Computed values

Q: What does DFT-r2SCAN give for C$_{2}$Mn$_{6}$N [P-31m]?
A: The Mn 3d PDOS per atom integrated over occupied states is 5.6, the centroid of the occupied Mn 3d PDOS (E$_{F}$ = 0) is -2.46 eV, the C 2p PDOS per atom integrated over occupied states is 3.4, the centroid of the occupied C 2p PDOS (E$_{F}$ = 0) is -5.14 eV, the N 2p PDOS per atom integrated over occupied states is 4.2 and the centroid of the occupied N 2p PDOS (E$_{F}$ = 0) is -6.42 eV.

Q: What does r²SCAN+U give for magnesium manganese fluoride (MgMnF$_{6}$) [R-3]?
A: The Mn 3d PDOS per atom integrated over occupied states is 4.5, the barycentre of the filled part of the Mn 3d band referenced to the valence band edge E$_{v}$ is -3.50 eV, the F 2p PDOS per atom integrated over occupied states is 5.6 and the barycentre of the filled part of the F 2p band referenced to the valence band edge E$_{v}$ is -1.99 eV.

Task: estimate the DFT-r2SCAN result for Nb3CoAl3Ge2 [P-62m].
Answer: Ge 4s PDOS per atom integrated over occupied states 1.1, centroid of the occupied Ge 4s PDOS (E$_{F}$ = 0) -10.01 eV, Ge 4p PDOS per atom integrated over occupied states 2.9 and centroid of the occupied Ge 4p PDOS (E$_{F}$ = 0) -4.07 eV

Task: estimate the r²SCAN+rVV10 result for At$_{6}$K$_{3}$Yb [C2].
Answer: At 6p PDOS per atom integrated over occupied states 5.5 and centroid of the occupied At 6p PDOS (E$_{F}$ = 0) -1.04 eV

Q: What does DFT-r2SCAN give for strontium phosphide (SrP$_{2}$) [P2$_{1}$/m]?
A: The P 3p PDOS per atom integrated over occupied states is 3.9 and the centroid of the occupied P 3p PDOS (E$_{F}$ = 0) is -3.47 eV.

Task: estimate the DFT-r2SCAN result for intermetallic Nb$_{2}$WGa$_{2}$ [P4/mbm].
Answer: Ga 4p PDOS per atom integrated over occupied states 2.3 and centroid of the occupied Ga 4p PDOS (E$_{F}$ = 0) -3.48 eV

Task: estimate the DFT-r2SCAN result for Ba3Pb2(BO3)3Br [C2221].
Answer: Ba 5p PDOS per atom integrated over occupied states 5.9, barycentre of the filled part of the Ba 5p band referenced to the valence band edge E$_{v}$ -11.41 eV, Pb 6s PDOS per atom integrated over occupied states 1.8, barycentre of the filled part of the Pb 6s band referenced to the valence band edge E$_{v}$ -5.80 eV, Pb 6p PDOS per atom integrated over occupied states 1.0 and barycentre of the filled part of the Pb 6p band referenced to the valence band edge E$_{v}$ -3.27 eV

Task: estimate the DFT-r2SCAN result for AgGe$_{2}$HgO$_{6}$ [C2/c].
Answer: Ge 4p PDOS per atom integrated over occupied states 1.0, barycentre of the filled part of the Ge 4p band referenced to the valence band edge E$_{v}$ -4.86 eV, O 2p PDOS per atom integrated over occupied states 5.0 and barycentre of the filled part of the O 2p band referenced to the valence band edge E$_{v}$ -3.23 eV

Task: estimate the DFT-r2SCAN result for CuNiSe3 [C2/m].
Answer: Cu 3d PDOS per atom integrated over occupied states 9.6, centroid of the occupied Cu 3d PDOS (E$_{F}$ = 0) -3.02 eV, Ni 3d PDOS per atom integrated over occupied states 8.6, centroid of the occupied Ni 3d PDOS (E$_{F}$ = 0) -2.77 eV, Se 4p PDOS per atom integrated over occupied states 4.4 and centroid of the occupied Se 4p PDOS (E$_{F}$ = 0) -3.54 eV

Task: estimate the r²SCAN+U result for Cr$_{3}$Fe$_{2}$Li$_{4}$O$_{16}$Ti$_{3}$ [P1].
Answer: Fe 3d PDOS per atom integrated over occupied states 5.6, barycentre of the filled part of the Fe 3d band referenced to the valence band edge E$_{v}$ -6.27 eV, Cr 3d PDOS per atom integrated over occupied states 4.0, barycentre of the filled part of the Cr 3d band referenced to the valence band edge E$_{v}$ -2.56 eV, Ti 3d PDOS per atom integrated over occupied states 1.9 and barycentre of the filled part of the Ti 3d band referenced to the valence band edge E$_{v}$ -4.16 eV

Task: estimate the DFT-r2SCAN result for La5Co2Zn2 [Cmce].
Answer: Zn 3d PDOS per atom integrated over occupied states 9.9 and centroid of the occupied Zn 3d PDOS (E$_{F}$ = 0) -7.23 eV

Q: What does DFT-r2SCAN give for MgZr3Rh2 [P4mm]?
A: The Zr 4d PDOS per atom integrated over occupied states is 3.1, the centroid of the occupied Zr 4d PDOS (E$_{F}$ = 0) is -1.93 eV, the Rh 4d PDOS per atom integrated over occupied states is 8.4 and the centroid of the occupied Rh 4d PDOS (E$_{F}$ = 0) is -2.91 eV.

Q: What does DFT-r2SCAN give for intermetallic Ti$_{2}$Cu$_{3}$Ga$_{3}$ [Pmmm]?
A: The Ti 3d PDOS per atom integrated over occupied states is 3.1, the centroid of the occupied Ti 3d PDOS (E$_{F}$ = 0) is -1.58 eV, the Cu 3d PDOS per atom integrated over occupied states is 9.7, the centroid of the occupied Cu 3d PDOS (E$_{F}$ = 0) is -3.07 eV, the Ga 4s PDOS per atom integrated over occupied states is 1.2 and the centroid of the occupied Ga 4s PDOS (E$_{F}$ = 0) is -6.60 eV.

Q: What does DFT-r2SCAN give for Ag$_{10}$Ge$_{4}$O$_{13}$ [P-1]?
A: The O 2p PDOS per atom integrated over occupied states is 5.0 and the barycentre of the filled part of the O 2p band referenced to the valence band edge E$_{v}$ is -3.79 eV.

Task: estimate the r²SCAN+rVV10 result for C$_{8}$H$_{8}$Cl$_{2}$CuN$_{4}$O$_{8}$ [C2/c].
Answer: Cu 3d PDOS per atom integrated over occupied states 9.3, barycentre of the filled part of the Cu 3d band referenced to the valence band edge E$_{v}$ -2.06 eV, C 2p PDOS per atom integrated over occupied states 2.6, barycentre of the filled part of the C 2p band referenced to the valence band edge E$_{v}$ -5.37 eV, O 2p PDOS per atom integrated over occupied states 4.7 and barycentre of the filled part of the O 2p band referenced to the valence band edge E$_{v}$ -3.26 eV

Task: estimate the r²SCAN+U+rVV10 result for potassium copper mercury chloride (KCuHgCl$_{5}$) [C2/c].
Answer: Cl 3p PDOS per atom integrated over occupied states 5.6 and barycentre of the filled part of the Cl 3p band referenced to the valence band edge E$_{v}$ -1.84 eV